compound, symmetry, system, theory, remark, result, experiment
LaTaN2O, P21/m, "(010) surface, 7.8 Å film", r²SCAN+D3(BJ)-ATM, -, calculated band gap 2.81 eV, "bulk LaTaN2O (perovskite): optical gap 2.0 eV (powder, 298 K, diffuse reflectance onset)"
tetragonal Hf2SnSb3, No. 115, "neutral Sn vacancy (VSn), simulation box of 24 atoms", DFT (PBEsol), -, density of states within about 0.4 eV of the Fermi level 0.364 states/eV per atom, -
BaAg2In2, P4/nmm, -, HSE06 hybrid DFT, -, calculated band gap 0.00 eV, -
Ta2Ru3IrAl2, P4mm, "(110) surface, 6.5 Å film", HISS, -, density of states within about 0.2 eV of the Fermi level 0.394 states/eV per atom, -
Al5P4Sb, Cm, "neutral P vacancy (site 3 of 4), 30-atom cell", HSE06 hybrid DFT, -, calculated gap between filled and empty levels 0.000 eV, -
Yb2Si2O7, -, "(110) film, about 11 Å thick, with Se for the outermost O", HSE06 hybrid DFT, 4f levels left out, ionization potential 7.31 eV, -
triclinic RbGaBr6, No. 1, "substitutional S on the Br site (SBr) (site 3 of 6), 1 of 18 replaced", GAM, -, net spin moment of the cell 1 μB; largest spin moment on one atom 0.480 μB, -
tetragonal CaIr4Si2, No. 136, "(001) surface, 3.8-Å-thick slab", HSE06 hybrid DFT, -, calculated band gap 0.00 eV, -
monoclinic RbAg3Se2, No. 12, "neutral Ag antisite on the Se site (AgSe) (site 1 of 2), 36-atom supercell, referenced to the pure elements", HSE06 hybrid DFT, doubtful: it includes the strain energy of another functional's geometry, formation energy 2.63 eV, -
trigonal Ba2Zn2O2SeTe, No. 156, -, r2SCAN meta-GGA, -, lattice constant a 4.249 Å; lattice constant c 12.51 Å, -
tetragonal MoRuAl, No. 107, "substitutional Zn on the Al site (ZnAl), 1 of 9 replaced", r²SCAN+SOC, -, density of states within about 0.4 eV of the Fermi level 0.505 states/eV per atom, -
Ta3V3Rh2, R32, "neutral Ta-on-Rh antisite, 32-atom cell", rev-vdW-DF2, -, density of states within about 0.4 eV of the Fermi level 0.900 states/eV per atom, -
Sc3Ag4Ge2, P31m, -, r²SCAN+SOC, -, density of states within about 0.4 eV of the Fermi level 0.441 states/eV per atom, -
monoclinic La2MnNiO6, -, "(010) surface, 5.4-Å-thick slab", r2SCAN meta-GGA, -, surface energy 1.37 J/m², -
Mg4MnSTe4, I-4, "(100) surface, 9.8 Å film", HISS, -, electron affinity 3.81 eV, -
orthorhombic HfTi2SiO8, No. 35, -, HISS, -, calculated widest gap near the Fermi level 4.191 eV; calculated gap between filled and empty levels 4.191 eV, -
TaNb4Se2S2, C2/m, -, DFT (PBEsol), -, volume 17.5 Å³ per atom, -
Mo10B4AsP, I422, -, DFT (PBEsol), -, longitudinal speed of sound in a polycrystal 6.984 km/s; transverse speed of sound in a polycrystal 3.636 km/s; elastic Debye temperature 523.5 K, -
monoclinic RhCuSe4, No. 10, "substitutional Zn on the Cu site (ZnCu), 1 of 4 replaced", PET-OMat-S (machine-learned potential), -, substitution energy -0.26 eV, -
orthorhombic AuSn4Sb3, No. 31, "(110) surface, 12.0-Å-thick slab", r²SCAN+SOC, -, electron affinity 4.32 eV, -
orthorhombic Li2CdLa3Pd3, No. 38, -, DFT (PBEsol), -, mean distance from Cd to its 6 nearest neighbours 2.888 Å, -
tetragonal FeCo3Ga2, No. 123, "(101) surface, 5.4-Å-thick slab", vdW-DF-cx, -, net magnetic moment 0.89 μB per atom, -
tetragonal zirconium germanate, No. 141, -, rigid-ion Morse (force field), -, bulk modulus 234 GPa, ZrGeO4 (I41/a): bulk modulus 238 GPa
HfTiGe2O8, Imm2, "neutral H interstitial, 24-atom cell", DD-RSH-CAM, -, calculated widest gap near the Fermi level 2.294 eV; calculated gap between filled and empty levels 2.038 eV; net spin moment of the cell 1 μB; largest spin moment on one atom 0.730 μB, -
tetragonal SrMgGaGe2, No. 119, "neutral Mg vacancy (VMg), 25-atom supercell, referenced to the pure elements", HSE06 hybrid DFT, doubtful: it includes the strain energy of another functional's geometry, formation energy 1.19 eV, -
rhombohedral CaSnN2, No. 166, "neutral Ca antisite on the Sn site (CaSn), simulation box of 28 atoms", DFT (PBEsol), "doubtful: the moment doesn't fit the electron count, so bands are partly filled on this k-mesh", net spin moment of the cell 0.743 μB; largest spin moment on one atom 0.068 μB, -
BaMg, -, "(101) slab, thickness ~12 Å, Sr replacing the outermost Ba atoms", r2SCAN meta-GGA, -, density of states within about 0.2 eV of the Fermi level 0.922 states/eV per atom, -
hexagonal BaSr2Ga2Al3, No. 194, "substitutional Tl on the Ga site (TlGa), 1 of 8 replaced", HSE06 hybrid DFT, doubtful: it includes the strain energy of another functional's geometry, substitution energy 0.25 eV, -
orthorhombic ZrPdSb, No. 62, "neutral Pd vacancy (VPd), 24-atom supercell, referenced to the pure elements", r²SCAN+SOC, doubtful: it includes the strain energy of another functional's geometry, formation energy 0.79 eV, -
monoclinic Sr3La3Si4, No. 5, -, DFT (PBEsol), -, density of states within about 0.4 eV of the Fermi level 0.698 states/eV per atom, -
tetragonal ScCuGa2, No. 123, "substitutional Hf on the Sc site (HfSc), 1 of 8 replaced", DFT (PBEsol), -, density of states within about 0.4 eV of the Fermi level 0.467 states/eV per atom, -
tetragonal CaPd4In2, No. 140, "(100) surface, 7.9-Å-thick slab", DFT (PBEsol), -, work function 4.38 eV, -